Simulation summary

| compound | case | theory | work function Φ [eV] |
|---|---|---|---|
| E-phase Mg3Cr2Al18(1 1 1) slab | outermost layer 3 Al, subsurface 3 Al and 6 Al | DFT (r2SCAN) | 4.41 |